First-principles data

Formula, Symmetry, Case, Theory, Remark, Result
La2NiAu3Ge4, P-4m2, -, GGA-PBEsol, -, DOS near EF (about ±0.4 eV) 0.474 states/eV per atom
Mn₆CoPt, "P4/mmm, tetragonal", -, BEEF-vdW, "doubtful: the run may have ended in a false, metastable or unconverged electronic or spin state", DOS near EF (about ±0.4 eV) 1.409 states/eV per atom; spin polarization around the Fermi energy 5.05 %; maximum site-projected spin moment 1.911 μ_B
IrIn₂, "Fm3̄m, cubic", "neutral Ir-on-In antisite defect (Ir_{In}), 24-atom cell", GGA-PBEsol, -, DOS near EF (about ±0.4 eV) 0.607 states/eV per atom
In₂Se, "P6₃/mmc, hexagonal", "substitutional Pb on the In site (Pb_{In}), 1 in 16", optB88-vdW, -, DOS near EF (about ±0.4 eV) 0.357 states/eV per atom
Pt₂SSe₃, "P3m1, trigonal", "substitutional Br on the Se site (Br_{Se}) (site 1 of 3), 16.7% Br", SCAN, -, DOS near EF (about ±0.4 eV) 0.319 states/eV per atom
LaYOs₄, "F4̄3m, cubic", "neutral Y monovacancy (V_{Y}), 48-atom cell", HSE, -, DOS near EF (about ±0.4 eV) 0.835 states/eV per atom
NbTi₃O₈, "Pmm2, orthorhombic", "neutral Ti interstitial (Tiᵢ), 24-atom cell", r2SCAN+SOC, -, DOS near EF (about ±0.4 eV) 0.614 states/eV per atom
LiSc₂Ni, "P4/mmm, tetragonal", -, vdW-DF-C09, -, DOS near EF (about ±0.4 eV) 0.870 states/eV per atom
CaHf₄S₈, "R3̄m, rhombohedral", "neutral Hf monovacancy (V_{Hf}) (site 2 of 2), 26-atom cell", HSE, -, DOS near EF (about ±0.4 eV) 0.303 states/eV per atom
Mg₂Ge, "P31m, trigonal", "neutral Ge monovacancy (V_{Ge}) (site 2 of 2), 27-atom cell", HISS, -, DOS near EF (about ±0.4 eV) 0.215 states/eV per atom
ε-Fe₅Al₈, -, "substitutional Ag on the Fe site (Ag_{Fe}) (13-fold site), 1 in 10", r²SCAN, -, DOS near EF (about ±0.4 eV) 0.404 states/eV per atom; spin polarization around the Fermi energy -29.07 %; total magnetic moment per cell 15.12 μ_B; maximum site-projected spin moment 2.319 μ_B
V₇Ir, "I4/mmm, tetragonal", "substitutional Mo on the vanadium site (Mo_{V}) (site 2 of 3), 1 in 28", mBEEF, -, DOS near EF (about ±0.4 eV) 0.936 states/eV per atom
Cu2ZrAs2, P-3m1, -, HSE, -, DOS near EF (about ±0.4 eV) 0.123 states/eV per atom
Hf₈C₂N₃, "C2/m, monoclinic", -, DFT-LDA, -, DOS near EF (about ±0.4 eV) 0.450 states/eV per atom
Ga2Al3N3P2, R3m, "Ge substituting for P (next to 1 Al and 3 Ga), 1 in 8", r²SCAN, -, DOS near EF (about ±0.4 eV) 0.092 states/eV per atom
gamma-MoC, "P6̄m2, hexagonal", -, r2SCAN+rVV10, -, DOS near EF (about ±0.4 eV) 0.212 states/eV per atom
Ca3Ag2Al7, R-3m, -, N12-SX, -, DOS near EF (about ±0.4 eV) 0.309 states/eV per atom
SrAu₂ZnGa, "I4̄m2, tetragonal", "neutral Sr interstitial (Srᵢ), 25-atom cell", TM, -, DOS near EF (about ±0.4 eV) 0.398 states/eV per atom
HfTi₃Ni₂Si₄, "Amm2, orthorhombic", -, MS-B86bl, -, DOS near EF (about ±0.4 eV) 0.507 states/eV per atom; excess enthalpy over a mechanical mixture of P4/mbm Ti₂NiSi₂ and P4/mbm Hf₂NiSi₂ 1.841 meV atom⁻¹
Mg₃Cu₂Zn₂P₄, "P3̄m1, trigonal", "neutral Zn monovacancy (V_{Zn}), 33-atom cell", r²SCAN, -, DOS near EF (about ±0.4 eV) 0.194 states/eV per atom
Au₂In₂SnBi, "Cm, monoclinic", -, HSEsol, -, DOS near EF (about ±0.4 eV) 0.358 states/eV per atom; excess enthalpy over a mechanical mixture of R3̄m AuInBi and R3̄m AuInSn 4.632 meV atom⁻¹
Ag₄Cu₃, "I4mm, tetragonal", -, HSE, -, DOS near EF (about ±0.4 eV) 0.233 states/eV per atom
L12 NbRu₃, "Pm3̄m, cubic", "substitutional Zn on the Nb site (Zn_{Nb}), 1 in 8", GGA-PBEsol, -, DOS near EF (about ±0.4 eV) 1.118 states/eV per atom
Ag₅SnSe₆, "C2/m, monoclinic", -, OFR2, -, DOS near EF (about ±0.4 eV) 0.423 states/eV per atom